Q: What does r2SCAN give for Ga₂₄K₂₃CsH₂₄ (Cm)?
A: The unit-cell parameter a is 19.27 Å, the cell length b is 14.11 Å and the lattice parameter c is 14.03 Å.

Q: What does r²SCAN+D3(BJ) give for Te-site I (site 3 of 4) in Ga₅InTe₄S₂ (Cm) (dopant: I, 25%)?
A: The unit-cell parameter a is 18.06 Å, the cell length b is 3.959 Å, the lattice parameter c is 10.28 Å, the average distance from the dopant site to its 3 nearest neighbors is 2.967 Å and the ΔV_atom/V_atom is 1.361 %.

Task: estimate the r2SCAN result for Sn-site Al in SnFeNb₆ (Pm-3) (1/4 substitution).
Answer: unit-cell parameter a 5.165 Å, average distance from the dopant site to its 12 nearest neighbors 2.867 Å and ΔV_atom/V_atom -0.956 %

Task: estimate the r2SCAN result for Rh2Cu (P-3m1).
Answer: unit-cell parameter a 2.663 Å and lattice parameter c 6.418 Å

Q: What does r2SCAN give for GaAgSc₂ (P4/mmm)?
A: The unit-cell parameter a is 3.340 Å and the lattice parameter c is 6.933 Å.

Q: What does r²SCAN+D3(BJ) give for S-site C in GaS (R-3m) (1/14 substitution)?
A: The unit-cell parameter a is 3.575 Å, the lattice parameter c is 22.87 Å and the ΔV_atom/V_atom is -2.057 %.

Task: estimate the PBEsol result for Sn-site Sb in SnPd₂Tm (Fm-3m) (1/8 substitution).
Answer: unit-cell parameter a 6.669 Å, average distance from the dopant site to its 8 nearest neighbors 2.921 Å and ΔV_atom/V_atom 0.051 %

Task: estimate the r2SCAN result for Te-site Cl in AgSbTe₂ (Fd-3m) (dopant: Cl, 6.25%).
Answer: unit-cell parameter a 12.19 Å

Q: What does PBEsol give for a (110)-oriented slab of TiNaCs₂Br₆ (thickness ≈ 8 Å)?
A: The unit-cell parameter a is 7.676 Å, the cell length b is 10.86 Å, the ⟨d_NN⟩ is 2.801 Å and the thickness excluding van der Waals radii is 7.100 Å.

Task: estimate the r2SCAN result for Cd substituting for Mg in Mg2TaPd9 (P4/mmm) (1 in 8).
Answer: unit-cell parameter a 3.931 Å, lattice parameter c 11.87 Å, average distance from the dopant site to its 12 nearest neighbors 2.825 Å and ΔV_atom/V_atom 0.415 %

Q: What does r2SCAN give for Rb substituting for Ba in tetragonal BaTiO3 (P4mm) (1 in 8)?
A: The unit-cell parameter a is 3.964 Å, the average distance from the dopant site to its 12 nearest neighbors is 2.893 Å and the ΔV_atom/V_atom is 1.023 %.

Q: What does PBEsol give for O-site Cl (next to 1 Bi) in BiLa₆O₁₂ (R-3) (1/24 substitution)?
A: The unit-cell parameter a is 10.43 Å, the lattice parameter c is 10.03 Å, the avg. dopant–NN distance is 2.595 Å and the ΔV_atom/V_atom is 2.379 %.